First-principles data

- triclinic Ti₇S₁₂ (No. 2): r²SCAN cell volume per atom 19 Å³ per atom